According to r²SCAN, N8Nb4Zr3 (R3m, #160) has a volume of 11.8 Å³ per atom.
According to r2SCAN+rVV10, Cu2P2Pt (P1, #1) has a formation energy per atom of -0.40 eV per atom.